Calculated properties

Calculations on Ni_Pd in Cu3Pd2 (No. 12) (site fraction 1/12) with PBEsol yield a N(E) within ~0.4 eV of E_F of 0.510 states/eV per atom.
Calculations on Ta substituting for Nb in Zr4NbZn3 (P4/mmm) (1 in 4) with HSE03 yield a N(E) within ~0.4 eV of E_F of 0.734 states/eV per atom.
Calculations on ZnMg2S2Se (No. 36) with r2SCAN+D4 yield a mean atomic volume of 22.5 Å^3/atom.
Calculations on ordered CuMg0.5Zn0.5P2O7 (No. 5) with r²SCAN (remark: doubtful: two programs disagree under PBEsol) yield a net spin moment of 0.09 Bohr magnetons per atom.
With HISS, we obtain for the (100) AuZr2C surface (No. 63) (6.5 Å slab) a N(E) within ~0.2 eV of E_F of 0.537 states/eV per atom.
With r²SCAN, we obtain for Pd substituting for Ge (site 1 of 3) in IrGe4 (P3121) (1 in 24) a substitutional energy of -0.19 eV.
With MS-PBEl, we obtain for the (110) CrMo surface (No. 221) (6.3 Å slab) a computed VBM–CBM gap of 0.00 eV.
Calculations on Zn substituting for As in Ag3AsS4 (Pmn21) (1 in 4) with HSE06 yield a computed widest band gap in the vicinity of the Fermi level of 1.126 eV and a computed electronic gap between occupied and empty levels of 0.000 eV.
Calculations on Pt_Ir in IrNaK2H6 (No. 225) (site fraction 1/4) with r²SCAN yield a substitutional energy of 1.11 eV.
Calculations on a neutral W-on-Mn antisite in VWMoMn (F-43m) (32-atom cell, from the pure elements) with SOGGA (remark: doubtful: the cells may be in different spin or electronic states, so their differences needn't come from the stated change) yield an energy of formation of 0.28 eV.
With r2SCAN+D3(BJ)-ATM, we obtain for a neutral Zr-on-Ti antisite in Zr3TiN4 (P-1) (32-atom cell, from the pure elements) an energy of formation of -0.20 eV.
Calculations on TiZrGe (No. 189) with r²SCAN yield a lattice constant a of 7.096 angstrom, a length of lattice vector c of 3.742 angstrom, a D_calc of 6.463 g/cm3, a ⟨d_NN⟩ of 2.698 angstrom and a separation of the closest pair of atoms of 2.571 angstrom.
With HISS, we obtain for the (010) surface of Gd2Si2O7 (P21/c) (11.0 Å film) an E_vac − E_CBM of 1.56 eV.
With HSE06, we obtain for Cu_Mg× in Cu2MgGeSe4 (No. 121) (32-atom supercell, referenced to the pure elements) (remark: doubtful: it includes the strain energy of another functional's geometry) an energy of formation of 2.58 eV.
With PBEsol, we obtain for the (11-20) Sn2Ir3Ti2 surface (No. 160) (6.6 Å slab) a computed VBM–CBM gap of 0.00 eV.
With r²SCAN, we obtain for S_Se in Ga2Se2Te (No. 109) (site fraction 1/12) a lattice constant a of 7.322 angstrom, a length of lattice vector c of 10.76 angstrom, an average distance from the impurity site to the 3 nearest atoms of 2.338 angstrom and a change in average atomic volume of -1.024 %.